Calculated properties

InGaZnO<sub>4</sub> in the amorphous state, O atom (bonded to 2 In, 1 Ga and 1 Zn; 2.92 Å from the defect) at an O vacancy holding one H (charge -1; as H on metal; the missing O was bonded to 2 In and 1 Zn; nearest metals In at 1.9 Å, Zn at 2.2 Å, In at 2.2 Å, Ga at 3.3 Å and Ga at 3.6 Å)
functional: r2SCAN meta-GGA
remark: such values missed their lab check; a learned potential made the glass; it may ionize in a larger cell; metals trap two of the electrons, and in HSE06 such forms are almost never as stable as charge +1; includes a lasting rearrangement of the glass; the sign means little, as η is near 1
¹⁷O QCC (C_Q): -2.24 MHz
asymmetry parameter of the nuclear quadrupole interaction: 0.90